Simulation summary

polar orthorhombic (Pca21) HfO2 with Mg on 3.12% of the cation sites and W on 3.12% of the cation sites, stress-free, one quasi-random Hf30MgWO64 cell, uniform polarization reversal with the polar and spacer layers swapping roles by LDA (remark: not checked against measurements) => transition-state energy for polarization switching, relative to the initial polar state 114.0 meV per formula unit, reaction energy of polarization switching, E_final − E_initial, without dopant rearrangement -0.8 meV per formula unit, ferroelectric polarization Ps along c, half of the total reversal 2P_s 56.4 μC cm⁻²
amorphous oxide of In and Ga in the atomic ratio 1:1, Ga atom (bonded to 4 O; 3.12 Å from the defect) at interstitial H (charge -1; as a hydroxyl; nearest metals Ga at 2.6 Å, In at 2.6 Å, In at 2.6 Å, Ga at 3.1 Å and In at 3.2 Å) by r2SCAN (remark: not checked against measurements; a learned potential made the glass; it may ionize in a larger cell; metals trap two of the electrons, and in HSE06 such forms are almost never as stable as charge +1; includes a lasting rearrangement of the glass; without the cell's charged background, about 0.2 eV higher per unit of positive charge; with the core hole its sign may differ) => Ga 1s BE shift (initial state only) vs. mean Ga BE of the defect-free film -0.13 eV, change in the atom's initial-state Ga 1s binding energy on introducing the defect -0.05 eV
gaseous Ir(OH)3F3 by ωB97M-V//ωB97X-D3(BJ) (remark: strong spin-orbit coupling is left out) => doublet–quartet energy difference E(doublet) − E(quartet) 30.3 kJ mol⁻¹
ZnO(10-10) (wurtzite, clean surface), surface Zn atom (bonded to 4 O, and to Ti of the adsorbate; 1.4 Å below the adsorbate-free surface's top heavy atom) beside the adsorbed product of the step Ti(OiPr)4 → Ti(OiPr)3* + OiPr*, coverage 0.75 per nm² by r²SCAN ΔSCF on r²SCAN+rVV10 geometries (remark: its lab check passed, but had no case like this; its calibration, in a metal, may not carry over; the product may have lower forms) => Zn 2p3/2 BE (vs. E_vac of the adsorbate-free surface, one-point calibration to experiment) 1026.80 eV